Computed values

Ca6NiAs2 (P-62m, #189), neutral antisite nickel on the arsenic sublattice (Ni_As), 27-site supercell; r2SCAN; DOS within ~0.4 eV of EF: 0.482 states/eV per atom
(100) Au4InSi surface (P-1, #2), 13.4 Å thin film; MACE-MPA-0 (machine-learned potential) (remark: doubtful: the cells may differ in a second way, such as a distortion that only some of them made, so their differences needn't come from the stated change); E_surf: 0.48 J/m²